1. amorphous InGaZnO4, hydroxyl's H at interstitial H (charge +1): LAK on r2SCAN geometries (remark: such values missed their lab check, which had only other elements; a learned potential made the glass; some sites aren't minima in HSE06; some sites include a lasting rearrangement of the glass) ²H C_Q magnitude (mean of the 6 sites on O bonded to 2 In and 1 Ga) 0.253 MHz, ²H C_Q magnitude (mean of the 4 sites on O bonded to 2 In and 1 Zn) 0.210 MHz, size of the quadrupole coupling C_Q of ²H (mean over the 3 sites where its O is bonded to 3 In) 0.262 MHz, ²H C_Q magnitude (mean of the 8 sites on O bonded to 1 In and 1 Ga) 0.190 MHz, size of the quadrupole coupling C_Q of ²H (mean over the 8 sites where its O is bonded to 1 In, 1 Ga and 1 Zn) 0.249 MHz, ²H C_Q magnitude (mean of the 4 sites on O bonded to 1 In and 1 Zn) 0.257 MHz